formula & space group & case & functional & remark & result \\
\hline
amorphous In-Ga-Zn oxide (In:Ga:Zn = 10:1:1) & - & In atom (bonded to 5 O; 3.66 Å from the defect) at an O vacancy (charge 0; the missing O was bonded to 3 In; nearest metals In at 2.1 Å, In at 2.2 Å, In at 2.8 Å, In at 3.6 Å and In at 3.6 Å) & HSE06 on r²SCAN geometries & such values missed their lab check, which had only other elements; a learned potential made the glass; it may ionize in a larger cell; includes a lasting rearrangement of the glass & ¹¹⁵In C_Q -142 MHz \\
uncovered (110) face of molybdenum & - & band of the bend of SiH bonded to three Mo (the lower in wavenumber of 2 such; one mode per cell) at the reacting site after the step SiH4 → SiH3* + H*, slab model with a cell area of 1.1 nm² & r²SCAN+rVV10 & such values missed their lab check in r2SCAN+rVV10; the product may have lower forms & wave number (harmonic) 506 cm^-1; harmonic wavenumber ν̃ of the deuterated analogue (D instead of H) 380 cm^-1 \\
amorphous HfO2 with 6.7 OH per nm² & - & reaction O-AlCl2* + H2O → O-AlCl(OH)* + HCl (co-reactant's ligand exchange; following O-H* + AlCl3 → O-AlCl2* + HCl; the grafted Al is bonded to one O and one OH of the surface), 1.19 nm² cell & rev-vdW-DF2//r²SCAN+rVV10 & not checked against measurements; one patch of a glass that a learned potential made & reactant E$_{ad}$ (negative for exothermic adsorption) -0.86 eV; ΔE from infinitely separated reactants to infinitely separated products 0.38 eV; reaction energy from separated reactants to separated products at the most favorable site found 0.29 eV; ΔE (separated reactants → adsorbed products, before desorption) -0.02 eV; desorption energy of the gaseous byproduct 0.40 eV \\
dimerized silicon (100)-(2×1) whose dimers each carry one hydrogen atom and one NH$_2$ group, the latter always on the same side of the row & - & reaction N-H* + Sn(NMe2)4 → N-Sn(NMe2)3* + HNMe2 (first ligand exchange), computational cell spanning 1.18 nm^2 & transition-state theory on HSE06-D3(BJ)//r²SCAN+rVV10 with a ωB97M-V cluster correction & r2SCAN+rVV10 missed its lab check on barriers & log_10 k(100 °C) for barrier crossing by the adsorbed reactant (k in s⁻¹) 4.5; log_10 k(200 °C) for barrier crossing by the adsorbed reactant (k in s⁻¹) 6.1; log_10 k(300 °C) for barrier crossing by the adsorbed reactant (k in s⁻¹) 7.2; log_10 k(400 °C) for barrier crossing by the adsorbed reactant (k in s⁻¹) 8.0 \\
W2C & P-31m & interstitial Ta & RPBE on r²SCAN geometries & not checked against measurements; it pushes an atom of W off its site & heat of solution of Ta from bulk tantalum 5.32 eV \\
SiO$_2$/GaN(1-100) stack & - & O atom (bonded to 3 Si at 1.78 to 1.82 Å; 4.5 Å from the defect's centre; 5.6 Å into the amorphous SiO2 from the interface) at an O vacancy (charge +2; 4.3 Å into the amorphous SiO2 from the interface) in a stack & PBEsol ΔSCF on HSE06 geometries & atoms' shifts narrowly missed their lab check; one small model of the interface & final-state relaxation component of the oxygen 1s photoemission shift from the average line inside the amorphous SiO$_2$ before the defect is introduced -0.60 eV \\
amorphous SiO2 with 4.1 OH per nm² & - & reaction O-H* + SiMe4 → O-SiMe3* + CH4 (first ligand exchange), 1.45 nm² cell & HSE06-D3(BJ)//r²SCAN+rVV10 with a ωB97M-V cluster correction & not checked against measurements; one patch of a glass that a learned potential made; the reference surface relaxed to a lower form & reactant E$_{ad}$ (negative for exothermic adsorption) -0.70 eV; ΔE from infinitely separated reactants to infinitely separated products -1.58 eV; ΔE (separated reactants → adsorbed products, before desorption) -1.84 eV; desorption energy of the gaseous byproduct 0.25 eV \\
gaseous BMe2(Me-amd) & - & name: (N,N'-dimethylacetamidinato)dimethylborane & ωB97X-D3(BJ) & - & ZPVE 5.745 eV \\
amorphous In-Ga oxide (In:Ga = 1:2) & - & O atom (bonded to 2 In and 2 Ga; 3.16 Å from the defect) at an O vacancy holding one H (charge -1; as H on metal; the missing O was bonded to 2 In and 1 Ga; nearest metals In at 1.6 Å, Ga at 1.8 Å, In at 2.5 Å, Ga at 3.1 Å and Ga at 3.3 Å) & HSE06 on r²SCAN geometries & such values missed their lab check; a learned potential made the glass; metals trap two of the electrons, and in HSE06 such forms are almost never as stable as charge +1 & ¹⁷O C_Q 2.55 MHz \\
(0001) surface of ruthenium, initially bare, with 7.9 oxygen atoms added per square nanometer & - & recoil ejection of Ru from the surface, one trajectory following a 11.2 eV push of Ru directly away from the surface along its normal, 9 Ru-Ru and 2 Ru-O bonds holding it, 1.16 Å beneath the uppermost atom, 0.76 nm² cell at 0 K & r²SCAN molecular dynamics & - & local moment μ_Ru (within atomic spheres, t = 118.82 fs) 2.92 Bohr magnetons; local moment μ_Ru (within atomic spheres, t = 154.82 fs) 3.40 Bohr magnetons; local moment μ_Ru (within atomic spheres, t = 208.81 fs) 3.45 Bohr magnetons \\
second intermediate in the aqueous oxidation of the Ge-Si bond of Ge(OH)2F-SiH3 (a cluster model of SiGe) by HO2⁻ & - & 3 further explicit waters, etchant at 1 mol/L, multistep oxidation; at this point: with the bond whole & B3LYP-D4/C-PCM & - & Ge–Si(leaving group) distance 2.765 Å \\
Pca2_1 ZrO$_2$ (110) slab in vacuum (8 cation layers) & - & polar axis [001], F-substituted surfaces, 3 O per 37 Å² on each face exchanged for 2 F apiece & r²SCAN+rVV10 & not checked against measurements; it may have no barrier to the lower form; only metastable & average net cation charge from Bader analysis in cation layer 1 from the surface, mean of both surfaces 2.75 e; average net cation charge from Bader analysis in cation layer 2 from the surface, mean of both surfaces 2.72 e; average net cation charge from Bader analysis in cation layer 3 from the surface, mean of both surfaces 2.70 e; average net cation charge from Bader analysis in cation layer 4 from the surface, mean of both surfaces 2.68 e \\